Calculated properties

crystal & symmetry & case & functional & average volume per atom [Å3/atom] \\
\hline
Li$_{2}$LaS$_{3}$ & P$\bar{3}$m1, no. 164 & - & DFT (PBEsol) & 19.8 \\
RbMgAgTe2 & I-4m2 & -0.5% uniaxial strain along [001] & r2SCAN meta-GGA & 32.2 \\